Calculated properties

We ran MS0 on the AgAu8 (110) surface (I4/mmm, tetragonal) (film 18.3 angstroms in thickness) and found that its work function is 5.16 eV.
When a neutral missing S atom (site 4 of 7) in VW3S7Se (Pm, monoclinic) (periodic cell with 24 atoms) is calculated with r2SCAN+D3(BJ), the density of states within about 0.4 eV of the Fermi level is 0.339 states/eV per atom.
When a neutral Ga-on-P antisite defect (next to 4 Ga) in ordered In0.2Ga0.8P0.8Sb0.2 (Imm2, orthorhombic) (periodic cell with 30 atoms) is calculated with r2SCAN0 (remark: doubtful: the moment doesn't fit the electron count, so bands are partly filled on this k-mesh), the theoretical widest gap near the Fermi level is 0.736 eV, the theoretical gap between filled and empty levels is 0.000 eV, the net spin moment of the cell is 1 μB and the largest spin moment on one atom is 0.126 μB.
We ran DFT (r2SCAN) on the Au6PdMg2 (010) surface (C2/m, monoclinic) (film 5.9 angstroms in thickness) and found that its surface energy is 1.22 J/m2.